Calculated properties

compound  symmetry  system  theory  remark  result
SnRh₂Cr  No. 139  ε_[110] = -1%, uniaxial  TM  -  net spin moment 0.0 μ_B/atom
Mg₆Si₂N  No. 225  -  PET-OMAD-S (machine-learned potential)  -  formation enthalpy -0.3 eV/atom
fergusonite NbLuO₄  -  under biaxial strain of +2% in the (001) plane, other dimensions fixed  PBEsol  without LO-TO splitting  top zone-centre optical mode 781 cm⁻¹
ordered CdS₀.₂₅Se₀.₅Te₀.₂₅  No. 65  -  r2SCAN  -  V/N 24 Å³/atom
Pb5SnTe6  C2/m  -  GFN1-xTB (tight binding)  without LO-TO splitting  top zone-centre optical mode 171 cm⁻¹
HgPb₆Se₇  No. 139  -  optB88-vdW  -  V/N 30 Å³/atom
VGeS₄  No. 109  -  MACE-MPA-0 (machine-learned potential)  -  θ_D from elastic constants 334.1 K
La₂MgGeO₆  No. 148  ε_[11-20] = +3%, uniaxial  LDA  doubtful  strain energy E_s 7.201 meV per atom; uniaxial tensile stress (negative in compression) 7.565 GPa